Calculated properties

rhombohedral Ge₂AsSe (R-3m) / PBEsol / mean atomic volume: 20 Å³/atom
monoclinic Ca₂AlVO₆ (P2₁/c) / r2SCAN+rVV10 / mean atomic volume: 10 Å³/atom